First-principles data

wurtzite-structure AlN containing 4.17 at.% lithium and 8.33 at.% hafnium relative to total cations, stress-free, Al42Hf4Li2N48 SQS supercell, one configuration
functional: DFT (LDA)
remark: the same calculation in r2SCAN+rVV10 missed its lab check
electromechanical coupling factor kt²: 12.1 %

wurtzite AlN with Si on 6.25% of the cation sites and compensating vacancies on 2.08% of the cation sites, (0001) film at +2% biaxial strain, one quasi-random Al44Si3N48 cell
functional: r²SCAN+rVV10
remark: this method missed its lab check
electromechanical coupling factor kt²: 11.8 %

wurtzite AlN with 4.17% Dy on the cation sublattice, stress-free, Al46Dy2N48 SQS supercell, one configuration
functional: r²SCAN+rVV10
remark: this method missed its lab check
electromechanical coupling factor kt²: 7.4 %

wurtzite Al0.75Sc0.25N co-doped with Ti on 8.33% of cation sites and C on 8.33% of anion sites, stress-free, Al32Sc12Ti4C4N44 SQS supercell, one configuration
functional: hybrid DFT (HSE06)
remark: the same calculation in r2SCAN+rVV10 missed its lab check
electromechanical coupling factor kt²: 19.6 %

Zr-substituted wurtzite AlN (cation-site fraction 6.25%) with compensating cation vacancies (cation-site fraction 2.08%), (0001) film, -1% epitaxial strain, one Al44Zr3N48 SQS supercell
functional: DFT (LDA)
remark: the same calculation in r2SCAN+rVV10 missed its lab check
electromechanical coupling factor kt²: 11.4 %

wurtzite Al0.83Sc0.17N with 4.17% In on the cation sublattice, stress-free, Al38Sc8In2N48 SQS supercell, one configuration
functional: DFT-PBEsol
remark: the same calculation in r2SCAN+rVV10 missed its lab check
electromechanical coupling factor kt²: 11.9 %

wurtzite-structure AlN containing 8.33 at.% indium and 8.33 at.% yttrium relative to total cations, stress-free, Al40In4Y4N48 SQS supercell, one configuration
functional: DFT (LDA)
remark: the same calculation in r2SCAN+rVV10 missed its lab check
electromechanical coupling factor kt²: 8.4 %

wurtzite-structure AlN containing 4.17 at.% zinc and 4.17 at.% germanium relative to total cations, stress-free, Al44Zn2Ge2N48 SQS supercell, one configuration
functional: DFT-PBEsol
remark: the same calculation in r2SCAN+rVV10 missed its lab check
electromechanical coupling factor kt²: 6.7 %

wurtzite GaN with 8.33% Sc on the cation sublattice, (0001) film, -3% epitaxial strain, one Ga44Sc4N48 SQS supercell
functional: DFT (r2SCAN)
remark: not checked against measurements
electromechanical coupling factor kt²: 0.5 %

wurtzite Al0.83Sc0.17N with 8.33% In on the cation sublattice, stress-free, Al36Sc8In4N48 SQS supercell, one configuration
functional: DFT (LDA)
remark: the same calculation in r2SCAN+rVV10 missed its lab check
electromechanical coupling factor kt²: 12.4 %

wurtzite AlN with Mg on 6.25% of the cation sites and W on 2.08% of the cation sites, stress-free, one quasi-random Al44Mg3WN48 cell
functional: DFT-PBEsol
remark: the same calculation in r2SCAN+rVV10 missed its lab check
electromechanical coupling factor kt²: 9.6 %

wurtzite GaN with Ca on 6.25% of the cation sites and compensating vacancies on 2.08% of the N sites, stress-free, Ga45Ca3N47 SQS supercell, one configuration
functional: DFT-PBEsol
remark: not checked against measurements
electromechanical coupling factor kt²: 3.1 %

Si-substituted wurtzite Al0.75Sc0.25N (cation-site fraction 18.8%) with compensating cation vacancies (cation-site fraction 6.25%), stress-free, Al24Sc12Si9N48 SQS supercell, one configuration
functional: r²SCAN+rVV10
remark: this method missed its lab check
electromechanical coupling factor kt²: 19.9 %

wurtzite ZnO with Mg on 66.7% of the cation sites, (0001) film at 0% biaxial strain, one quasi-random Mg32Zn16O48 cell
functional: DFT (LDA)
remark: not checked against measurements
electromechanical coupling factor kt²: 20.6 %

wurtzite-structure AlN containing 12.5 at.% boron and 12.5 at.% yttrium relative to total cations, stress-free, Al36B6Y6N48 SQS supercell, one configuration
functional: r²SCAN+rVV10
remark: this method missed its lab check
electromechanical coupling factor kt²: 8.8 %

Al0.67Sc0.33N:P (wurtzite, 8.33% of anion sites substituted), stress-free, Al32Sc16P4N44 SQS supercell, one configuration
functional: DFT (r2SCAN)
remark: the same calculation in r2SCAN+rVV10 missed its lab check
electromechanical coupling factor kt²: 9.7 %

wurtzite Zn0.67Mg0.33O with Y on 4.17% of the cation sites and compensating vacancies on 2.08% of the cation sites, stress-free, one quasi-random Zn29Mg16Y2O48 cell
functional: hybrid DFT (HSE06)
remark: not checked against measurements
electromechanical coupling factor kt²: 14.8 %

scandium-doped wurtzite AlN (50% of cation sites) with dopants only in alternate basal planes, Al24Sc24N48 periodic cell, no epitaxial constraint, relaxed lattice
functional: DFT (LDA)
remark: the same calculation in r2SCAN+rVV10 missed its lab check; functionals disagree widely
electromechanical coupling factor kt²: 22.6 %

In-substituted wurtzite ZnO (cation-site fraction 4.17%) with compensating cation vacancies (cation-site fraction 2.08%), stress-free, Zn45In2O48 SQS supercell, one configuration
functional: DFT (r2SCAN)
remark: not checked against measurements
electromechanical coupling factor kt²: 19.2 %

wurtzite GaN with B on 16.7% of the cation sites, stress-free, one quasi-random Ga40B8N48 cell
functional: DFT-PBEsol
remark: not checked against measurements; functionals disagree widely
electromechanical coupling factor kt²: 0.3 %

wurtzite AlN with Yb on 33.3% of the cation sites, stress-free, one quasi-random Al32Yb16N48 cell
functional: DFT (LDA)
remark: the same calculation in r2SCAN+rVV10 missed its lab check
electromechanical coupling factor kt²: 18.4 %

columnar-ordered In-substituted wurtzite AlN (In on 16.7% of cation sites, filled columns parallel to the c axis), Al40In8N48 periodic cell, no epitaxial constraint, relaxed lattice
functional: DFT (LDA)
remark: the same calculation in r2SCAN+rVV10 missed its lab check
electromechanical coupling factor kt²: 6.7 %

wurtzite Al0.67Sc0.33N with 8.33% Ga on the cation sublattice, (0001) film, +2% epitaxial strain, one Al28Sc16Ga4N48 SQS supercell
functional: DFT (r2SCAN)
remark: the same calculation in r2SCAN+rVV10 missed its lab check
electromechanical coupling factor kt²: 29.8 %

wurtzite AlN with Mg on 25% of the cation sites and Hf on 25% of the cation sites, with the dopants confined to every second basal plane, stress-free, Al24Mg12Hf12N48 cell
functional: DFT (LDA)
remark: the same calculation in r2SCAN+rVV10 missed its lab check
electromechanical coupling factor kt²: 21.0 %

wurtzite-structure AlN containing 8.33 at.% calcium and 8.33 at.% hafnium relative to total cations, (0001) film, -1% epitaxial strain, one Al40Ca4Hf4N48 SQS supercell
functional: DFT-PBEsol
remark: the same calculation in r2SCAN+rVV10 missed its lab check
electromechanical coupling factor kt²: 7.8 %

wurtzite-structure AlN containing 16.7 at.% calcium and 16.7 at.% hafnium relative to total cations, (0001) film, -1% epitaxial strain, one Al32Ca8Hf8N48 SQS supercell
functional: DFT (LDA)
remark: the same calculation in r2SCAN+rVV10 missed its lab check
electromechanical coupling factor kt²: 10.6 %

Hf-substituted wurtzite AlN (cation-site fraction 18.8%) with compensating cation vacancies (cation-site fraction 6.25%), stress-free, Al36Hf9N48 SQS supercell, one configuration
functional: DFT-PBEsol
remark: the same calculation in r2SCAN+rVV10 missed its lab check
electromechanical coupling factor kt²: 22.9 %

wurtzite-structure AlN containing 12.5 at.% zinc and 12.5 at.% tin relative to total cations, stress-free, Al36Zn6Sn6N48 SQS supercell, one configuration
functional: r²SCAN+rVV10
remark: this method missed its lab check
electromechanical coupling factor kt²: 6.2 %

wurtzite Al0.67Sc0.33N with 8.33% B on the cation sublattice, (0001) film, -2% epitaxial strain, one Al28Sc16B4N48 SQS supercell
functional: r²SCAN+rVV10
remark: this method missed its lab check
electromechanical coupling factor kt²: 7.7 %

wurtzite AlN with Mg on 25% of the cation sites and Ta on 12.5% of the cation sites, (0001) film at -3% biaxial strain, one quasi-random Al30Mg12Ta6N48 cell
functional: DFT-PBEsol
remark: the same calculation in r2SCAN+rVV10 missed its lab check
electromechanical coupling factor kt²: 5.7 %

wurtzite GaN with 33.3% La on the cation sublattice, stress-free, Ga32La16N48 SQS supercell, one configuration
functional: DFT (r2SCAN)
remark: not checked against measurements
electromechanical coupling factor kt²: 2.4 %

wurtzite AlN with 25% Dy on the cation sublattice, stress-free, Al36Dy12N48 SQS supercell, one configuration
functional: DFT (LDA)
remark: the same calculation in r2SCAN+rVV10 missed its lab check
electromechanical coupling factor kt²: 12.4 %